Simulation summary

Task: estimate the WC result for RuCu3Al (I4mm) (fixed CoCu3Al cell).
Answer: electronic DOS in a window of about ±0.2 eV centered on the Fermi energy 0.686 states/eV per atom

Task: estimate the r2SCAN meta-GGA result for LuNi6Se8 (Fm-3m).
Answer: electronic DOS in a window of about ±0.4 eV centered on the Fermi energy 0.742 states/eV per atom, shear modulus (VRH average) 7.32 GPa, VRH Young's modulus 21.26 GPa, elastic stiffness coefficient c11 78.62 GPa, elastic stiffness coefficient c12 69.79 GPa and elastic stiffness coefficient c44 10.28 GPa

Task: estimate the DFT-LDA result for UCo2Ge2 (I4/mmm).
Answer: magnetic moment per atom 0.5 Bohr magnetons per atom

Task: estimate the DFT (PBEsol) result for Cs2LiRhF6 (P-3m1) (-2% uniaxial strain along [11-20]) (remark: doubtful).
Answer: conduction-band effective mass 6.96 m_0

Q: What does r2SCAN meta-GGA give for RuCu11 (C2/m)?
A: The Debye temperature from elastic constants is 357.9 K.

Q: What does r2SCAN meta-GGA give for VMnAl2 (P4/mmm) (under biaxial strain of -3% in the (001) plane)?
A: The magnetic moment per atom is 0.8 Bohr magnetons per atom.

Q: What does HSE06+D3(BJ) give for C31H27NO (P1)?
A: The computed minimum direct energy gap is 2.737 eV.

Q: What does RPA@r2SCAN give for hR24-WB3?
A: The formation energy per atom is -0.3 eV atom⁻¹.

Q: What does r2SCAN meta-GGA give for Pd5Cu (Cmmm)?
A: The computed band-gap energy is 0.0 eV.

Q: What does r2SCAN+rVV10 give for SbSe2 (Pa-3)?
A: The electronic DOS in a window of about ±0.4 eV centered on the Fermi energy is 0.752 states/eV per atom.

Task: estimate the r2SCAN meta-GGA result for FeCoPtNi (Pmmm) (under biaxial strain of -1% in the (001) plane).
Answer: electronic DOS in a window of about ±0.2 eV centered on the Fermi energy 0.487 states/eV per atom, spin polarisation near the Fermi level -39.89 % and maximum local spin moment 3.113 μB

Task: estimate the DFT (PBEsol) result for LaCo (P63/mmc) (under biaxial strain of -0.5% in the (0001) plane).
Answer: ε_zz (z normal to the (0001) plane) 0.372 %

Q: What does r2SCAN meta-GGA give for HfZr3Pb2As2 (P-6m2)?
A: The electronic DOS in a window of about ±0.4 eV centered on the Fermi energy is 0.659 states/eV per atom and the energy relative to the P3m1 ordering is 0.003 meV/atom.

Q: What does LC-ωPBE give for monoclinic AgCNS?
A: The computed minimum direct energy gap is 8.885 eV.

Q: What does DFT (PBEsol) give for ScAl4N5 (Immm)?
A: The polycrystalline P-wave velocity is 11.04 km s⁻¹, the shear sound speed (polycrystalline) is 6.833 km s⁻¹ and the Debye temperature from elastic constants is 1081 K.

Q: What does DFT (PBEsol) give for MoAl8 (I4/mmm)?
A: The average volume per atom is 16 Å3/atom.

Q: What does r2SCAN+D3(BJ) give for LiNb13O33 (C2/m) (+2.25% shear deformation between [100] and [010]) (remark: doubtful: the cells may differ in a second way, such as a distortion that only some of them made, so their differences needn't come from the stated change)?
A: The orientationally averaged effective hole mass (harmonic average) is 7.715 m_0 and the strain energy per atom is 0.340 meV/atom.

Q: What does HSE06+D3(BJ) give for Sb2O3 (P21/m) (under 8 GPa)?
A: The computed band-gap energy is 3.0 eV.
When Sb2O3 (senarmontite, Fd-3m) at ambient pressure is measured, the band gap is 4.2 eV.

Task: estimate the DFT (PBEsol) result for W2MoAl7Co (Cm).
Answer: average volume per atom 14 Å3/atom

Q: What does r2SCAN meta-GGA give for LuHOSe (P21/m)?
A: The shear modulus (VRH average) is 34.78 GPa, the VRH Young's modulus is 90.39 GPa, the ν_H is 0.299, the polycrystalline P-wave velocity is 4.144 km s⁻¹ and the shear sound speed (polycrystalline) is 2.218 km s⁻¹.

Q: What does r2SCAN meta-GGA give for Nb4Mn4Ni4Zn3Ga (P-43m) (remark: without LO-TO splitting)?
A: The ω_max(Γ) is 264 1/cm.

Q: What does r2SCAN meta-GGA give for Pd2Ni (I4/mmm) (alternating spin-up and spin-down (101) planes) (remark: doubtful: the cells may differ in a second way, such as a distortion that only some of them made, so their differences needn't come from the stated change)?
A: The average volume per atom is 14 Å3/atom.

Q: What does rev-vdW-DF2 give for Ti4NiAg (P4/mmm) (under biaxial strain of +1% in the (110) plane)?
A: The electronic DOS in a window of about ±0.2 eV centered on the Fermi energy is 0.742 states/eV per atom.

Q: What does DFT (PBEsol) give for Sr2RhCoSi2 (P-4m2)?
A: The formation energy per atom is -0.6 eV atom⁻¹.

Task: estimate the PBEsol+DMFT result for Ta2CoAl3 (P63/mmc).
Answer: maximum long-time d-shell magnetic moment in the paramagnetic phase 0.274 μB, instantaneous d-shell moment (maximum over sites) 1.404 μB and effective mass enhancement 1.235

Q: What does HSE06 hybrid DFT give for UAu2 (Cmmm) (remark: doubtful: it includes the strain energy of another functional's geometry)?
A: The formation energy per atom is -0.6 eV atom⁻¹.

Q: What does DFT (PBEsol) give for Mn3CoNi4 (I4/mmm) (fixed Mn3PtNi4 cell)?
A: The electronic DOS in a window of about ±0.2 eV centered on the Fermi energy is 1.451 states/eV per atom, the spin polarisation near the Fermi level is 27.85 % and the maximum local spin moment is 2.813 μB.

Task: estimate the HSE06 hybrid DFT result for Au4Si (I-42m).
Answer: computed band-gap energy 0.0 eV

Task: estimate the MACE-MPA-0 (machine-learned potential) result for zinc-blende MgTe.
Answer: shear modulus (VRH average) 11.60 GPa, VRH Young's modulus 31.44 GPa, elastic stiffness coefficient c11 45.29 GPa, elastic stiffness coefficient c12 31.49 GPa, elastic stiffness coefficient c44 16.44 GPa and ν_H 0.355

Task: estimate the DFT (PBEsol) result for Pt3Pd4Ge4 (P3m1) (fixed Pt3Ni4Ge4 cell).
Answer: electronic DOS in a window of about ±0.4 eV centered on the Fermi energy 0.349 states/eV per atom

Q: What does DFT (PBEsol) give for HfTa2SiC3 (R3m)?
A: The formation energy per atom is -0.5 eV atom⁻¹.

Task: estimate the HISS result for hexagonal SrNiO3 (P63/mmc) (under uniaxial strain of +3% in the [1-100] direction).
Answer: computed minimum direct energy gap 3.862 eV